vdW-DF2 predicts that PbBa₄Te₅ [I4/mmm, No. 139] has a hole conductivity effective mass (directional harmonic mean) of 0.478 mₑ.
GGA-PBEsol predicts that Zn₂CdBe₂Se₅ [R3m, No. 160] has a conduction-band effective mass of 0.13 mₑ.